Simulation summary

## (010) ordered Sn$_{0.25}$Si$_{0.25}$Ge$_{0.5}$ surface (Imm2), d$_{slab}$ = 13.6 Å, hydrogen termination
PBEsol results
remark: doubtful
vacuum work function: 4.12 eV

## Ni31Si12 (P321)
HSE06 results
electronic DOS in a window of about ±0.4 eV centered on the Fermi energy: 0.394 states/eV per atom